transition-state theory on rev-vdW-DF2//r2SCAN+rVV10 run on strained Si₀.₅Ge₀.₅(001)-(2×1):H, lattice-matched in plane to Si (−2.0%), with the reaction site excluded from the H coverage, reaction Ge2H6(g) → GeH3* + GeH3* (dissociative adsorption) at the two atoms of one dimer (bare Ge and bare Ge), 2.36 nm² surface cell (remark: r2SCAN+rVV10 missed its lab check on barriers; one random arrangement of the alloy) finished: log10(rate/s⁻¹) per free site from the gas at 1 Torr, 400 °C = -2.7, log10(rate/s⁻¹) per free site from the gas at 1 Torr, 600 °C = -1.7, log10(rate/s⁻¹) per free site from the gas at 1 Torr, 800 °C = -1.0, log10(rate/s⁻¹) per free site from the gas at 1 Torr, 1000 °C = -0.6, log10[k(400 °C)/s⁻¹], starting from the adsorbed state = 5.3, log10[k(600 °C)/s⁻¹], starting from the adsorbed state = 6.9
transition-state theory on HSE06-D3(BJ)//r2SCAN+rVV10 run on unpassivated, adsorbate-free Si(001) surface, 2×1, reaction Si2H6(g) → Si2H5* + H* (dissociative adsorption) at the two atoms of one dimer (bare Si and bare Si), 2.36 nm² surface cell (remark: r2SCAN+rVV10 missed its lab check on barriers) finished: log10(rate/s⁻¹) per free site from the gas at 1 Torr, 600 °C = 4.3, log10(rate/s⁻¹) per free site from the gas at 1 Torr, 800 °C = 3.8, log10(rate/s⁻¹) per free site from the gas at 1 Torr, 1000 °C = 3.5, log10[k(400 °C)/s⁻¹], starting from the adsorbed state = 10.1, log10[k(600 °C)/s⁻¹], starting from the adsorbed state = 10.4, log10[k(800 °C)/s⁻¹], starting from the adsorbed state = 10.7